We ran RPBE on diffusion of the interstitial F in bulk CoSi2 (remark: the same calculation in r2SCAN missed its lab check; some host atoms leave their sites in the lowest form) and found that its energy barrier for migration is 1.36 eV. We ran PBEsol on r2SCAN geometries on magnesium diffusing interstitially in Ti2CN (No. 141) (an ordered alloy) (remark: not checked against measurements) and found that its diffusion barrier along [100] is 1.07 eV, its barrier to long-range 3D migration is 1.33 eV and its solution energy at the highest saddle point, relative to bulk Mg is 10.03 eV. When calcium diffusing interstitially in zinc-blende gallium arsenide (path: the lowest for long-range travel, charge +2) is calculated with r²SCAN, the diffusion energy barrier is 1.49 eV. We ran GGA-PBEsol on diffusion of the pair of substitutional S and a vacancy on Ni sites along the Σ5 (210)[001] symmetric tilt grain boundary in CsCl-type NiAl (remark: not checked against measurements; a lower path may exist) and found that its diffusion barrier along [1-20] is 2.50 eV. When diffusion of the O vacancy along the Σ5 (310)[001] symmetric tilt grain boundary in rock-salt MgO (charge +2) is calculated with GGA-PBEsol (remark: the same calculation in r2SCAN missed its lab check; no finite-size charge correction), the diffusion barrier along [001] is 1.49 eV, the diffusion barrier along [1-30] is 2.06 eV and the lowest activation energy for migration along the boundary minus that in the bulk is -0.59 eV. We ran GGA-PBEsol on diffusion of the Ti vacancy along the (113) twin boundary in C54 TiSi2 (with a the shortest axis and c the longest) (remark: not checked against measurements; may depend on the cell's width) and found that its activation energy for in-plane migration normal to [1-10] is 3.00 eV, its lowest activation energy for migration along the boundary minus that in the bulk is -0.84 eV and its migration barrier in the easiest direction minus the bulk's, plus the segregation energy is -2.47 eV. When diffusion of the interstitial N along the coincidence interface of RuAl(110) with N-terminated TiN(111) (matched at 13:21 surface cells, rotated by 11.3°, TiN strained by 1.7% and -1.2%) is calculated with RPBE (remark: the same calculation in r2SCAN missed its lab check; an idealized interface), the diffusion barrier along [001] is 1.62 eV, the diffusion barrier along [1-10] is 1.62 eV, the lowest activation energy for migration along the boundary minus that in the bulk is -0.02 eV and the migration barrier in the easiest direction minus the bulk's, plus the segregation energy is -0.22 eV. When O vacancy transport along the (100) twin in m-ZrO2 (charge 0) is calculated with HSE06 (remark: the same calculation in r2SCAN missed its lab check; not relaxed in its magnetic state), the diffusion barrier along [001] is 1.58 eV. We ran PBEsol on r2SCAN geometries on sodium diffusing interstitially in tungsten mononitride (WN) (No. 221) (remark: not checked against measurements) and found that its barrier to long-range 3D migration is 6.94 eV and its solution energy at the highest saddle point, relative to bulk Na is 7.67 eV. We ran PBEsol on r2SCAN geometries on vacancy-mediated migration of palladium in zirconium nitride (ZrN) (No. 225) (on N's site, paired with a vacancy of N) (remark: not checked against measurements; activation energies built on it missed their lab check) and found that its barrier to long-range 3D migration is 3.41 eV and its highest transition-state energy among the impurity hops, referenced to the ground-state impurity–vacancy complex is 2.52 eV. We ran r²SCAN on vacancy-mediated migration of zirconium in ditantalum nitride (Ta2N) (No. 162) (on Ta's site, paired with a vacancy of Ta) (remark: not checked against measurements; activation energies built on it missed their lab check) and found that its migration barrier within the (001) plane is 3.67 eV, its upper bound on the 3D migration barrier is 4.38 eV and its highest transition-state energy among the impurity hops, referenced to the ground-state impurity–vacancy complex is 3.12 eV. When vacancy-mediated migration of platinum in zirconium carbide (ZrC) (No. 225) (on C's site, paired with a vacancy of C) is calculated with optB86b-vdW on r2SCAN geometries (remark: not checked against measurements; activation energies built on it missed their lab check), the barrier to long-range 3D migration is 3.46 eV and the highest transition-state energy among the impurity hops, referenced to the ground-state impurity–vacancy complex is 1.91 eV. We ran optB86b-vdW on r2SCAN geometries on vacancy-mediated migration of iron in titanium (Ti) (No. 194) (on Ti's site, paired with a vacancy of Ti) (remark: not checked against measurements; a lower path may be missing) and found that its migration barrier within the (001) plane is 0.60 eV and its highest transition-state energy among the impurity hops, referenced to the ground-state impurity–vacancy complex is 0.60 eV. We ran r²SCAN on diffusion of the interstitial H along the coincidence interface of Si-terminated NiSi2(111) with Ti-terminated TiN(111) (matched at 7:12 surface cells, rotated by 10.9°, TiN strained by -2.8% and -2.8%) (remark: this method missed its lab check; an idealized interface) and found that its diffusion barrier along [-101] is 1.12 eV, its diffusion barrier along [1-21] is 1.12 eV, its lowest activation energy for migration along the boundary minus that in the bulk is 0.84 eV and its migration barrier in the easiest direction minus the bulk's, plus the segregation energy is -1.22 eV. When diffusion of the pair of substitutional Cu and a vacancy on Ta sites along the (0001) twin boundary in WC-type TaN is calculated with RPBE (remark: not checked against measurements), the diffusion barrier along [11-20] is 2.84 eV and the diffusion barrier along [-1100] is 2.84 eV. When vacancy-mediated migration of magnesium in AlSc (No. 221) (on Al's site, paired with a vacancy of Al) is calculated with r²SCAN (remark: not checked against measurements; the whole cell distorts, so it may depend on the cell's size; an upper bound; activation energies built on it missed their lab check), the barrier to long-range 3D migration is 2.90 eV and the highest transition-state energy among the impurity hops, referenced to the ground-state impurity–vacancy complex is 2.45 eV. We ran GGA-PBEsol on the Ca vacancy on Ca-terminated C15 Al2Ca(100) (ideal cut, lowest-energy termination) (remark: the same calculation in r2SCAN missed its lab check on pure metals' adatoms; this ideal face wouldn't be stable in equilibrium) and found that its diffusion barrier along the faster of two orthogonal surface directions is 1.47 eV, its activation energy of diffusion, formation plus migration (along the faster of two perpendicular surface axes, stoichiometric crystal at 300 °C) is 1.77 eV, its energy barrier to surface migration in the slower of two mutually perpendicular directions is 1.50 eV and its activation energy of diffusion, formation plus migration (along the slower of two perpendicular surface axes, stoichiometric crystal at 300 °C) is 1.79 eV. We ran optB86b-vdW on r2SCAN geometries on vacancy-mediated migration of tantalum in platinum dialuminide (PtAl2) (No. 225) (on Al's site, paired with a vacancy of Al) (remark: not checked against measurements; activation energies built on it missed their lab check) and found that its barrier to long-range 3D migration is 1.33 eV and its highest transition-state energy among the impurity hops, referenced to the ground-state impurity–vacancy complex is 1.33 eV. We ran r²SCAN on vacancy-mediated migration of vanadium in AlIr (No. 221) (on Ir's site, paired with a vacancy of Ir) (remark: not checked against measurements; the ideal crystal is unstable in this method; an upper bound; activation energies built on it missed their lab check) and found that its barrier to long-range 3D migration is 5.18 eV and its highest transition-state energy among the impurity hops, referenced to the ground-state impurity–vacancy complex is 3.43 eV. When iron diffusing interstitially in wurtzite zinc oxide (path: the lowest for long-range travel within one plane, charge +2) is calculated with GGA-PBEsol (remark: not checked against measurements), the diffusion energy barrier is 0.19 eV. We ran DD-r2SCAN on vacancy-mediated tellurium diffusion on the silicon sublattice in 3C-silicon carbide (No. 216) (path: the lowest for long-range travel, charge +1) (remark: not checked against measurements) and found that its diffusion energy barrier is 5.77 eV. When rhenium diffusing interstitially in vanadium nitride (VN) (No. 187) is calculated with optB86b-vdW on r2SCAN geometries (remark: not checked against measurements; a lower path may be missing), the barrier to long-range 3D migration is 2.48 eV and the solution energy at the highest saddle point, relative to bulk Re is 13.84 eV. When Mg migration by the interstitial mechanism in Ti2AlN (P63/mmc) is calculated with r²SCAN (remark: not checked against measurements; a structure wasn't relaxed in its final electronic state), the migration barrier within the (001) plane is 0.40 eV, the upper bound on the 3D migration barrier is 7.30 eV and the solution energy at the highest saddle point, relative to bulk Mg is 3.65 eV. We ran optB86b-vdW on r2SCAN geometries on vacancy-mediated migration of cadmium in niobium nitride (NbN) (No. 187) (on Nb's site, paired with a vacancy of Nb) (remark: not checked against measurements; activation energies built on it missed their lab check) and found that its migration barrier within the (001) plane is 3.06 eV, its upper bound on the 3D migration barrier is 3.57 eV and its highest transition-state energy among the impurity hops, referenced to the ground-state impurity–vacancy complex is 1.34 eV.